aluminum (Al)
functional: TPSS
elastic stiffness constant C44: 39.16 GPa
VRH Poisson's ratio: 0.324
polycrystalline longitudinal sound velocity: 6.920 km s⁻¹
speed of sound (shear waves, polycrystal): 3.529 km s⁻¹
Debye temperature derived from elastic moduli: 466.0 K
lab value: C44 28.3 GPa (fcc, single crystal), Poisson's ratio 0.33 (fcc), longitudinal speed of sound 6.32 km/s (at 5 MHz), transverse speed of sound 3.13 km/s (at 5 MHz), Debye temperature 390 K (fcc, calorimetric, approximate)

Ga₃Al₂SbAs₄ (R3m)
functional: GFN1-xTB (tight binding)
remark: without LO-TO splitting
ω_max(Γ): 342 1/cm

HfZr₄N₅ (R-3m), -2% biaxial strain in the (0001) plane
functional: PET-OMat-S (machine-learned potential)
V/N: 11.8 A^3/atom

Y₂ScAlN₄ (Cm)
functional: DFT (PBEsol)
enthalpy of formation: -1.59 eV atom⁻¹